Simulation summary

orthorhombic Rh2In3Sn (space group Fmm2) was studied in r2SCAN (remark: doubtful), where its enthalpy of mixing ΔH_mix from the I4/mcm end members RhSn2 and RhIn2 equals 2.498 meV/atom.